{"compound": "SiH2Cl2* on iPr-DAD-precovered Si-terminated CoSi2(111) (0.7 iPr-DAD per nm²)", "system": "1.49 nm² cell, iPr-dad: 1,4-diisopropyl-1,4-diazabutadiene", "method": "optB88-vdW//rev-vdW-DF2", "remark": "the same calculation in rev-vdW-DF2 missed its lab check on clean surfaces", "adsorption energy ΔE_ads (exothermic negative) [eV]": -0.57}
{"compound": "amorphous In-Ga-O with In:Ga = 1:5", "system": "O atom (bonded to 3 Ga at 1.84 to 1.96 Å), quenched, defect-free, sample ID 8", "method": "HSE06 on r2SCAN geometries", "remark": "such values missed their lab check; a learned potential made the glass", "¹⁷O quadrupolar coupling constant C_Q [MHz]": 6.37}
{"compound": "amorphous In-Zn-O with In:Zn = 1:2", "system": "O atom (bonded to 2 In and 2 Zn; 3.41 Å from the defect) at an O vacancy with one H 2.9 Å away (charge -1; as H on metal; the missing O was bonded to 4 Zn; the metals nearest to the vacant site are Zn at 1.5 Å, Zn at 1.6 Å, Zn at 1.8 Å, Zn at 2.3 Å and Zn at 3.2 Å)", "method": "LAK on r2SCAN geometries", "remark": "such values missed their lab check; a learned potential made the glass; it may ionize in a larger cell; metals trap two of the electrons, and in HSE06 such forms are almost never as stable as charge +1", "¹⁷O quadrupolar coupling constant C_Q [MHz]": 1.71}
{"compound": "H-terminated Si(100)-(2×1) (one H per dimer atom)", "system": "Sb atom (in C4H12N2Sb; bonded to 2 N, and to Si of the surface) of the adsorbed product of the step Si-H* + Sb(NMe2)3 → Si-Sb(NMe2)2* + HNMe2, surface coverage 0.85 nm⁻²", "method": "HSE06 ΔSCF on r2SCAN+rVV10 geometries", "remark": "not checked against measurements; the product may have lower forms; less sure, as electrons probably drifted into a level that the hole pulls down", "core-level Sb 3d5/2 binding-energy shift (relative to Sb bonded to 3 N in gaseous Sb(NMe2)3) [eV]": -1.45}
{"compound": "Ni impurity in a Σ5(001) twist boundary of FCC Rh", "system": "sitting substitutionally on Rh positions, solute excess counted as 2.77 solute atoms per nm²", "method": "DFT (PBEsol)", "remark": "the functionals differ on the solute's moment", "magnetic moment of the Ni solute [μ_B]": 0.00}
{"compound": "the reaction Ni(acac)* + H* → Ni* + Hacac* on Ni/Si-terminated NiSi(010) (axes b < a < c)", "system": "Hacac: acetylacetone (enol), acac: acetylacetonate", "method": "harmonic transition-state theory on rev-vdW-DF2", "remark": "this method missed its lab check on barriers; the saddle is only one stage's, and another may be higher; DFT didn't follow the whole path", "base-10 logarithm of the per-site forward rate constant in s⁻¹ at 200 °C and unit coverages": 2.3, "base-10 logarithm of the per-site forward rate constant in s⁻¹ at 300 °C and unit coverages": 4.5, "base-10 logarithm of the per-site forward rate constant in s⁻¹ at 400 °C and unit coverages": 6.1, "log10 of the reverse rate coefficient in s⁻¹ per surface site at 300 °C, for unit coverages of the reacting species": 1.9}
{"compound": "Ru", "space_group": "P63/mmc", "system": "solute Mn on the (0001) surface, unreconstructed, with the A step (close-packed, with a square microfacet), on the vicinal (01-19) surface with terraces 10.5 Å wide on average, between A and B steps in turn, one Mn per 8.1 Å of step, with Mn attached to the step as an adatom", "method": "RPBE on rescaled PBEsol geometries", "magnetic moment on the Mn atom [μ_B]": 3.6}
{"compound": "amorphous mixed oxide of indium, gallium and zinc in the atomic proportions 2:1:3", "system": "Ga atom (neighbours O at 1.85, 1.93, 1.94 and 2.05 Å; H at 1.65 Å; nearest metal Zn at 2.70 Å; 1.65 Å from the defect) at interstitial H (charge -1; as H on metal; nearest metals Ga at 1.6 Å, In at 1.9 Å, Zn at 2.7 Å, Zn at 3.0 Å and Ga at 3.2 Å)", "method": "LAK ΔSCF on r2SCAN geometries", "remark": "not checked against measurements; a learned potential made the glass; usually not the lowest form at this charge; without the cell's charged background, about 0.2 eV higher per unit of positive charge", "Ga 2p core-level shift (CLS) from the mean Ga binding energy in the pristine film [eV]": -0.29}
{"compound": "alpha-alumina", "system": "native Al interstitial, N↑ − N↓ equivalent to 0 μB at q = +1 and 1 μB at q = 0, higher-lying local minimum at q = +1", "method": "HISS", "remark": "a lower electronic state was found; such values missed their lab check", "vertical absorption energy for exciting an electron from the defect at charge 0 to the conduction band [eV]": 4.35, "vertical emission energy for recombination of a valence band hole with the defect in charge state 0 [eV]": 5.09}
{"compound": "2-atom palladium nucleus on the clean distorted cubic TaN(100) surface", "system": "lowest-lying isomer found, unreacted with the support", "method": "r2SCAN+rVV10", "remark": "this method missed its lab check; the slab's magnetism may be an artefact; a soft, vacancy-free slab, unlike the real crystal", "energy released per atom when isolated adatoms aggregate into the cluster (positive if exothermic) [eV]": 0.18, "dissociation energy for loss of one atom as an isolated adatom [eV]": 0.36, "energy released per atom on forming the adsorbed cluster from free gas-phase atoms (positive if exothermic) [eV]": 3.52}
{"compound": "amorphous In-Zn-O with In:Zn = 2:1", "system": "Zn atom (neighbours O at 1.87, 1.94 and 2.00 Å; nearest metal In at 2.96 Å; 2.36 Å from the defect) at an O vacancy with one H 2.7 Å away (charge 0; as H on metal; the missing O was bonded to 3 In; the metals nearest to the vacant site are In at 1.7 Å, Zn at 2.4 Å, In at 2.5 Å, Zn at 2.5 Å and Zn at 3.2 Å)", "method": "HSE06 on r2SCAN geometries", "remark": "not checked against measurements; a learned potential made the glass; the structure isn't a minimum in HSE06; it may ionize in a larger cell; the isotropic part lacks core polarization; this form is never the stable one in HSE06", "⁶⁷Zn Fermi contact coupling constant [MHz]": -10.0, "principal ⁶⁷Zn hyperfine coupling constant of smallest magnitude [MHz]": -3.4, "intermediate-magnitude ⁶⁷Zn A-tensor principal component [MHz]": -11.1, "zinc-67 principal hyperfine parameter A of largest magnitude [MHz]": -15.6}
{"compound": "(01-12) GaF3 at the fivefold site", "system": "ligand transfer F* + SiCl2(CH3)2 → Cl* + SiFCl(CH3)2, which hands Cl to a top Ga atom (originally bonded to 5 F), 2.01 nm² surface cell", "method": "r2SCAN+rVV10", "remark": "not checked against measurements", "energy of the most strongly bound state found relative to the separated reactants [eV]": -2.07}
{"compound": "Ge dangling bond back-bonded to three Ge atoms, plus added OH, near the GeO2/Ge(001) interface", "system": "Ge side of interface 2, d = 1.4 Å", "method": "DFT (r2SCAN)", "remark": "one site in one model; shallow levels aren't counted; a lower structure may be missing; the passivant also bonds to other atoms; its depth differs with its charge", "charge state stable for all Fermi levels in the Ge band gap [e]": 0.00}
{"compound": "sinoite (disilicon dinitride oxide)", "system": "As_i diffusion, path: the lowest for long-range travel along one line, charge +1", "method": "DD-r2SCAN", "remark": "a change of spin could lower the barrier; a rival form or path lies close; not checked against measurements", "volume of migration, defined as +∂Em/∂p [Å³]": -0.3, "∂Em/∂ε_biax in the (001) plane, tensile strain positive [meV/%]": -52, "strain coefficient of the migration energy under uniaxial tension along [100] [meV/%]": -47}
{"compound": "interstitial F near the interface of amorphous SiO2 on amorphous InGaZnO4", "system": "1.7 Å into the amorphous InGaZnO4 from interface 2, bonded to 1 Ga + 1 Zn at charge +1, bonded to 1 In + 1 Zn at charge -1", "method": "HISS", "remark": "one site in one model; shallow levels aren't counted; includes a wider rearrangement of the stack; the defect moves or rebonds away from this site; its depth differs with its charge", "stable defect charge at EF − EV = 0, with EV that of a-InGaZnO4 [e]": 1, "most stable charge state when EF lies at the CBM of a-InGaZnO4 [e]": -1}
{"compound": "intermediate in the gas-phase exchange of ligands between NiCl2 and SiH2Cl2 to give NiHCl and SiHCl3", "system": "on the triplet surface, with both reactant-side and product-side bonds", "method": "ωB97X-D3(BJ) (ωB97X-V for some structures)", "S − S(separated reactants) at 298 K and 1 bar [J/(mol K)]": -144.7}
{"compound": "wurtzite GaN with Be on 16.7% of the cation sites and Ge on 16.7% of the cation sites", "system": "stress-free, one quasi-random Ga32Be8Ge8N48 cell, single domain", "method": "DFT (LDA)", "remark": "not checked against measurements", "e33 [C m⁻²]": 0.69, "e31 [C m⁻²]": -0.37, "e15 [C m⁻²]": -0.25, "e31,f [C m⁻²]": -0.53}
{"compound": "baddeleyite (zirconia)", "system": "Ca-for-Zr substitution neighboring a Cl-for-O substitution, charge 0, spin 1/2, on the O site with 3 Zr at a mean 2.09 Å, about C1 symmetry, nucleus: O with 2 Zr at 2.13 to 2.22 Å, 1 Ca at 2.31 Å, 1 Cl at 2.43 Å and 1 O at 2.44 Å, with the most spin", "method": "hybrid DFT (HSE06)", "remark": "this charge is never the stable one", "isotropic ¹⁷O hyperfine constant A_iso [MHz]": -45.3, "axial component of the ¹⁷O hyperfine tensor, (A∥ − A_iso)/2 [MHz]": -117, "¹⁷O quadrupole coupling constant [MHz]": -12.9, "asymmetry parameter of the electric-field-gradient (EFG) tensor": 0.08, "site spin magnetisation (Voronoi-cell integration) [electrons]": 0.747, "s-orbital spin population in the atom's PAW sphere [electrons]": 0.011}
{"compound": "silicon carbide", "space_group": "P63mc, #186", "system": "Cl on C's site at the C core of the basal 90° Shockley partial, 4H polytype, Burgers vector 1/3⟨1-100⟩, line along ⟨11-20⟩, glide plane (0001), core structure: glide set, with the single-period reconstruction, one defect per 12.3 Å of line", "method": "DFT (r2SCAN)", "remark": "this method missed its lab check in Si; the clean core has a lower form, which was corrected for", "Eb to the dislocation (Eb > 0 attractive), EF at midgap, q_core = +1, q_bulk = +3 [eV]": 3.25, "defect–dislocation interaction energy at defect charge q = +2, with attraction counted as positive [eV]": 3.00, "defect–dislocation interaction energy at defect charge q = +1, with attraction counted as positive [eV]": 3.82, "defect–dislocation interaction energy at defect charge q = -1, with attraction counted as positive [eV]": 5.14}
{"compound": "cubic aluminum arsenide", "system": "Si-for-Al substitution neighboring a missing As atom, lowest formation energy configuration for each q", "method": "DFT (r2SCAN)", "remark": "the pair may not be bound; not checked against measurements", "lowest eigenvalue of the elastic dipole tensor in charge state +2, with the Fermi level at the VBM (positive for lattice expansion) [eV]": -0.3, "second-largest principal value of the elastic dipole tensor Pij at q = +2 with the Fermi level at the valence band edge (positive sign for expansion) [eV]": -0.3, "elastic dipole tensor, max. principal value (q = +2, EF at VBM, > 0 for expansion) [eV]": 0.0}
{"compound": "Hf on Ta's site in amorphous Ta50N32O18", "system": "mean over sites", "method": "DFT (r2SCAN)", "remark": "not checked against measurements; a learned potential made the glass", "substitution energy with bulk Hf and bulk Ta as reference states [eV]": -0.72}
{"compound": "boron nitride", "space_group": "F-43m, #216", "system": "C-for-N substitution neighboring a Mg-for-B substitution, charge -1, spin 1/2, about C3v symmetry, nucleus: B with 4 N at 1.54 to 1.57 Å, 3.73 Å from the atom with the most spin, mean of 3 alike", "method": "hybrid DFT (HSE06)", "remark": "in a test radical the isotropic part was over 25% off the all-electron value", "isotropic ¹¹B hyperfine coupling constant [MHz]": 6.39, "¹¹B anisotropic hyperfine constant b (A∥ = a + 2b) [MHz]": 1.37}
{"compound": "GaN(0001) with 1.9 × 10¹⁴ HCl/cm² adsorbed on an initial termination of 75% Ga–NH2 and 25% Ga–NH3", "system": "1.05 nm² surface cell", "method": "HSE06//r2SCAN+rVV10", "remark": "a rebuilt layer, which a real surface needn't reach; the polar slab has an unscreened field", "ΔV_vac relative to the unmodified surface, referenced to the bulk-like potential in the slab interior [eV]": 0.79}
{"compound": "titanium monosilicide", "space_group": "Pnma, #62", "system": "Hf-for-Si substitution, element-rich limits at μi = μi(pure element) or where a vacancy formation energy reaches zero, other compounds neglected", "method": "DFT (r2SCAN)", "remark": "not checked against measurements", "Hf impurity formation energy in the Ti-rich limit, referenced to bulk Hf [eV]": 2.28, "Hf impurity formation energy in the Si-rich limit, referenced to bulk Hf [eV]": 3.89}
{"compound": "hexagonal lanthanum oxide", "space_group": "P-3m1, #164", "system": "Hf-for-La substitution neighboring an interstitial H atom, charge +2, C1 symmetry, local vibrational mode: the 3rd highest of 3 found about its light atoms, a bend or wag of H across its bond to O", "method": "RPBE at r2SCAN's lattice", "harmonic wavenumber ν̃ [cm^-1]": 899}
{"compound": "(2×1) phase of Cl-covered Ge(001)", "system": "reaction GeH4(g) + Cl* → GeH3* + HCl(g) (exchange with a surface group; the two bonds swap partners) at a surface Sn atom next to Ge, 2.56 nm² surface cell", "method": "transition-state theory on ωB97M-V//r2SCAN+rVV10", "remark": "not checked against measurements", "log₁₀ of the rate of crossing the barrier from the gas, per free site, in s⁻¹, at p = 1 Torr and T = 300 °C": -9.8, "log₁₀ of the rate of crossing the barrier from the gas, per free site, in s⁻¹, at p = 1 Torr and T = 400 °C": -7.9, "log₁₀ of the rate of crossing the barrier from the gas, per free site, in s⁻¹, at p = 1 Torr and T = 500 °C": -6.4, "log10 of the rate constant in s⁻¹ from the adsorbed state at 300 °C": -1.8, "log10 of the rate constant in s⁻¹ from the adsorbed state at 400 °C": 0.3}
{"compound": "Ag at the coincidence interface of Cu(111) with two sheets of 2H-MoS2", "system": "substituting on the most compressed Cu site, one solute atom per 1.04 nm², matched at 19:12 surface cells, rotated by 6.6°, MoS2 strained by -0.2% and -0.2%", "method": "r2SCAN+rVV10", "remark": "not checked against measurements; an idealized interface, with no sites tried inside the MoS2", "energy change on moving the solute from a substitutional site in bulk Cu to the segregation site [eV]": 0.09}
{"compound": "zinc-blende GaAs", "space_group": "F-43m", "system": "Rh on Ga's site, net spin 1 μB at charge +1 and 2 μB at charge 0", "method": "DD-r2SCAN", "remark": "the spin is unsure; such values missed their lab check", "energy released on relaxing charge state +1 from the equilibrium geometry of charge state 0 to its own [eV]": 0.12, "Huang–Rhys factor on the q = +1 potential energy surface, starting from the q = 0 structure": 8.6, "ħΩ (charge +1, +1/0 configuration coordinate) [meV]": 13, "energy released on relaxing charge state 0 from the equilibrium geometry of charge state +1 to its own [eV]": 0.13, "Huang–Rhys factor on the q = 0 potential energy surface, starting from the q = +1 structure": 8.8, "ħΩ (charge 0, +1/0 configuration coordinate) [meV]": 14}
{"compound": "reaction 1/2 [Cu(iPr-amd)]2(g) + 7/6 AlCl3(g) → Cu(s) + 7/6 AlCl(g) + CH3CH(CH3)NCHCH3(g) + 2/3 CH2CCH2(g) + HCN(g) + 7/3 HCl(g)", "system": "iPr-amd: N,N'-diisopropylacetamidinate", "method": "RPBE//rev-vdW-DF2", "remark": "this method missed its lab check, putting depositions too far uphill", "ΔE_rxn (electronic) [eV]": 6.33, "free energy change of the reaction at 200 °C, 1 bar of each gas [eV]": 2.39, "free energy change of the reaction at 300 °C, 1 bar of each gas [eV]": 1.68, "free energy change of the reaction at 400 °C, 1 bar of each gas [eV]": 0.96}
{"compound": "layered hexagonal phase of ZnO with zirconium on 4.17% of the cation sites and a compensating cation-vacancy concentration of 4.17% of those sites, constrained to stay flat", "system": "σ = 0, single SQS configuration, Zn44Zr2O48", "method": "r2SCAN+rVV10", "remark": "not checked against measurements", "cell length a [angstrom]": 3.425, "lattice constant c [angstrom]": 4.455}
{"compound": "magnesium oxide", "space_group": "Fm-3m, #225", "system": "recoiling Mg atom, 74 eV transferred to an atom coordinated to 6 O, single event, 184 atoms per cell, 0 K, initial momentum along [-1 0.09 0.76], 37° off the direction to a bonded atom, Mg lying 2.9 Å downrange at a lateral offset of 0.5 Å", "method": "DFT (r2SCAN)", "remark": "not checked against measurements", "trajectory's peak potential energy above that of the defect-free crystal [eV]": 44.89}
{"compound": "gaseous SiMe2Br", "system": "name: bromodimethylsilicon", "method": "binary-encounter-Bethe (BEB) theory on G0W0 levels//ωB97X-D3(BJ)", "remark": "this method missed its lab check", "maximum total ionisation cross section by electron impact [Å²]": 14.4}